According to LAK on r2SCAN geometries, a Ga atom (bonded to 4 O and 1 H; to 4 O without the defect; 2.05 Å from the defect) at interstitial H (charge -1; as H on metal; nearest metals Ga at 1.6 Å, Ga at 2.1 Å, Ga at 2.5 Å, Ga at 3.0 Å and Ga at 3.7 Å) in amorphous Ga-Zn oxide (Ga:Zn = 5:1) (remark: such values missed their lab check; a learned potential made the glass; usually not the lowest form at this charge; includes a lasting rearrangement of the glass; the sign means little, as η is near 1) has a quadrupole coupling C_Q of ⁷¹Ga of 13.5 MHz.
At the HSE06 on r2SCAN geometries level, a Ga atom (bonded to 6 O at 1.90 to 2.26 Å) in amorphous Ga2O3 (defect-free, quenched sample 6) (remark: such values missed their lab check; a learned potential made the glass) shows a quadrupole coupling C_Q of ⁷¹Ga of -16.4 MHz.
According to LAK on r2SCAN geometries, a Ga atom (bonded to 4 O; 3.57 Å from the defect) at interstitial H (charge +1; as a hydroxyl; nearest metals Ga at 2.3 Å, In at 2.8 Å, Ga at 3.0 Å, Zn at 3.1 Å and Ga at 3.2 Å) in a-In–Ga–Zn–O with cation ratio In:Ga:Zn = 1:4:1 (remark: such values missed their lab check; a learned potential made the glass; includes a lasting rearrangement of the glass) has a quadrupole coupling C_Q of ⁷¹Ga of 16.8 MHz.
At the HSE06 on r2SCAN geometries level, a Ga atom (bonded to 4 O; 3.86 Å from the defect) at an O vacancy (charge 0; the missing O was bonded to 3 Ga; nearest metals Ga at 1.9 Å, Ga at 2.2 Å, Ga at 2.4 Å, Ga at 2.6 Å and Ga at 3.9 Å) in amorphous In-Ga oxide (In:Ga = 1:5) (remark: such values missed their lab check; a learned potential made the glass) shows a quadrupole coupling C_Q of ⁷¹Ga of 21.4 MHz.
According to r2SCAN meta-GGA, a Ga atom (bonded to 4 O; 3.74 Å from the defect) at interstitial H (charge +1; as a hydroxyl; nearest metals Ga at 2.5 Å, In at 2.9 Å, In at 2.9 Å, Ga at 3.0 Å and Ga at 3.2 Å) in amorphous indium gallium oxide with an atomic In:Ga ratio of 1:2 (remark: such values missed their lab check; a learned potential made the glass; the structure isn't a minimum in HSE06) has a quadrupole coupling C_Q of ⁷¹Ga of -12.4 MHz and a field-gradient asymmetry η of 0.47.
According to r2SCAN meta-GGA, a Ga atom (bonded to 4 O at 1.82 to 1.91 Å) (the higher in coupling of 2 such) in amorphous gallium zinc oxide with an atomic Ga:Zn ratio of 2:1 (defect-free, melt-quenched sample 8) (remark: such values missed their lab check; a learned potential made the glass) has a quadrupole coupling C_Q of ⁷¹Ga of 18.6 MHz and a field-gradient asymmetry η of 0.38.